First-principles data

triclinic C$_{16}$H$_{13}$NO$_2$ (space group P$\bar{1}$)
functional: r²SCAN+rVV10
average partial charge on carbon by Bader partitioning: 0.15 e
average partial charge on hydrogen by Bader partitioning: 0.10 e
average partial charge on oxygen by Bader partitioning: -1.21 e
average partial charge on nitrogen by Bader partitioning: -1.27 e

tetragonal FeCoSn$_4$ (space group I422)
functional: DFT (r2SCAN)
average partial charge on iron by Bader partitioning: -0.01 e
average partial charge on cobalt by Bader partitioning: -0.30 e
average partial charge on tin by Bader partitioning: 0.08 e